First-principles data

An In atom (bonded to 4 O; to 5 O without the defect; 2.74 Å from the defect) at an O vacancy (charge 0; the missing O was bonded to 2 In, 1 Ga and 1 Zn; nearest metals Ga at 1.4 Å, In at 2.0 Å, Zn at 2.5 Å, In at 2.7 Å and Zn at 3.2 Å) in amorphous-phase InGaZnO$_{4}$ was studied in r²SCAN (remark: not checked against measurements; a learned potential made the glass; with the core hole its sign may differ), where its initial-state In 1s binding-energy shift (relative to its element's mean in the defect-free film) equals -0.28 eV and its initial-state In 1s binding-energy shift (relative to the same atom without the defect) equals -0.04 eV.